HSE06@PBE run on GeSi2O6 (C222), +0.5% uniaxial strain along [100] (remark: doubtful: the step to a band edge, which was taken from another method's bands, may not hold here) finished: calculated band gap = 6.69 eV
PBE0 run on tetragonal Sc₃GaAlN₅ (I4mm, tetragonal) finished: calculated band gap = 2.14 eV
LDA run on MoWTe₄, freestanding sheet, -0.75% in-plane biaxial strain finished: calculated band gap = 1.21 eV
r²SCAN run on cubic CuSe (F4̄3m, cubic) finished: calculated band gap = 0.00 eV